compound & space group & system & functional & remark & result \\
\hline
C1 Mo1 & #187 & iron diffusion by exchange with a vacancy, on C's site, paired with a vacancy of C & DFT (r2SCAN) & - & Bader charge of Fe in the lowest-energy configuration -0.56 e; magnetic moment of Fe in the lowest-energy state 0 Bohr magnetons; relaxation volume Ω_rel of the lowest-energy state 7.8 Å^3; closest Fe-C contact in the lowest-energy structure 2.05 Å; closest Fe-Mo contact in the lowest-energy structure 2.17 Å \\
NbSi2 & P6222 & Fe migration by the vacancy mechanism, on Nb's site, paired with a vacancy of Nb & DFT (r2SCAN) & - & Bader charge of Fe in the lowest-energy configuration 0.12 e; magnetic moment of Fe in the lowest-energy state 1.74 Bohr magnetons; relaxation volume Ω_rel of the lowest-energy state -12.5 Å^3; closest Fe-Si contact in the lowest-energy structure 2.53 Å; closest Fe-Nb contact in the lowest-energy structure 3.20 Å \\
N1 W2 & #141 & iron interstitial defect (Fe_i) & DFT (r2SCAN) & - & Fe Bader charge -0.83 e; local magnetic moment on Fe 0 Bohr magnetons; relaxation volume 14.0 Å^3; d_min(Fe-W) 2.10 Å \\
one Fe atom on free-standing monolayer 1H-MoSe2 with a vacancy of one Mo and three of its Se neighbours (cut from the upper face) & - & where it lands from below & r²SCAN+rVV10 & - & net Bader charge of Fe 0.61 e; Fe magnetic moment (Hirshfeld) 2.88 Bohr magnetons; net spin magnetization 2 Bohr magnetons; d_min(Fe–Se) 2.34 Å; d_min(Fe–Mo) 3.02 Å \\
IrO2 & P42/mnm & interstitial Fe & DFT (r2SCAN) & - & Fe Bader charge 1.44 e; local magnetic moment on Fe 3.49 Bohr magnetons; relaxation volume 11.7 Å^3; d_min(Fe-O) 1.94 Å; d_min(Fe-Ir) 2.49 Å \\
Pd2 Si1 & #189 & iron hopping between interstitial positions & DFT (r2SCAN) & - & QTAIM (Bader) net atomic charge of Fe at the saddle point 0.62 e; μ(Fe) at the transition state 3.08 Bohr magnetons; V_rel (saddle point) 25.5 Å^3; nearest iron-silicon distance at the transition state 2.50 Å; nearest iron-palladium distance at the transition state 2.54 Å \\
TiSi2 & Cmcm & Fe migration by the interstitial mechanism, axes a < c < b & DFT (r2SCAN) & a structure wasn't relaxed in its final electronic state & Bader charge of Fe in the lowest-energy configuration -1.86 e; magnetic moment of Fe in the lowest-energy state 0 Bohr magnetons; relaxation volume Ω_rel of the lowest-energy state 14.4 Å^3; closest Fe-Si contact in the lowest-energy structure 2.11 Å \\